First-principles data

ZnAu2GeO4 (I-42d, no. 122) by DFT-HSE06 -> calculated direct band gap 1.30 eV, calculated E_gap with SO coupling 1.20 eV, crystallographic density Dx 8.15 g/cc, energy relative to competing phases 103 meV atom⁻¹